DFT results

When Pnma CaH2(001) on F-43m ZnTe(110) is calculated with r2SCAN+rVV10, the separation work is 0.761 J/m², the shortest film–substrate distance is 1.69 Å and the interface dipole barrier is -1.93 eV.

We ran r2SCAN+rVV10 on orthorhombic CsO(011)/orthorhombic AlInN2(100) [wurtzite (11-20)] and found that its separation work is 0.516 J/m², its shortest film–substrate distance is 2.23 Å and its interface dipole barrier is -2.18 eV.

We ran r2SCAN+rVV10 on hexagonal HfB2(10-11)/cubic InSb(110) (remark: this method failed a lab check: work of separation) and found that its separation work is 1.59 J/m².

We ran r2SCAN+rVV10 on cubic ZrN(100)/orthorhombic Ca3GeO(121) (remark: this method failed a lab check: work of separation) and found that its separation work is 0.696 J/m².

When tetragonal LaCuOS(102)/cubic K2Te(110) is calculated with r2SCAN+rVV10, the separation work is 0.609 J/m², the shortest film–substrate distance is 2.47 Å and the interface dipole barrier is 0.321 eV.

When cubic TiN(100)/cubic BaZrO3(100) is calculated with r2SCAN+rVV10 (remark: this method failed a lab check: work of separation), the separation work is 2.56 J/m².

We ran r2SCAN+rVV10 on monoclinic SrBi2O4(100)/cubic BN(100), fit 2 and found that its separation work is 1.94 J/m², its shortest film–substrate distance is 1.36 Å and its interface dipole barrier is -2.56 eV.

When cubic CaF2(111)/trigonal TiS2(0001) is calculated with r2SCAN+rVV10, the separation work is 0.247 J/m², the shortest film–substrate distance is 2.89 Å and the interface dipole barrier is -0.0561 eV.

We ran r2SCAN+rVV10 on cubic Mo(111)/cubic YB6(111) and found that its separation work is 3.24 J/m², its shortest film–substrate distance is 2.07 Å and its contact potential difference V_CPD is -0.207 eV.

We ran r2SCAN+rVV10 on tetragonal W2B(101)/rhombohedral Bi2Se3(0001) (remark: this method failed a lab check: work of separation) and found that its separation work is 2.03 J/m².

We ran r2SCAN+rVV10 on cubic YH2(111)/monoclinic Te2O5(001) (remark: this method failed a lab check: work of separation) and found that its separation work is 3.42 J/m².

When rhombohedral LaAlO3(10-14)/tetragonal CuGaSe2(110) is calculated with r2SCAN+rVV10, the separation work is 1.34 J/m², the shortest film–substrate distance is 1.87 Å and the interface dipole barrier is -1.56 eV.

When cubic SrMnO3(100)/hexagonal ZnO(11-20) is calculated with r2SCAN+rVV10, the separation work is 2.84 J/m², the shortest film–substrate distance is 1.85 Å and the interface dipole barrier is 0.502 eV.

When hexagonal NbB2(0001)/orthorhombic CaSO4(001) is calculated with r2SCAN+rVV10 (remark: this method failed a lab check: work of separation), the separation work is 0.728 J/m².

When rhombohedral BaTiO3(11-20)/monoclinic BiScO3(010) is calculated with r2SCAN+rVV10, the separation work is 1.96 J/m² and the shortest film–substrate distance is 1.94 Å.

We ran r2SCAN+rVV10 on cubic Xe(100)/tetragonal Ag2ZnSnS4(001) and found that its separation work is 0.193 J/m², its shortest film–substrate distance is 3.34 Å and its interface dipole barrier is -0.466 eV.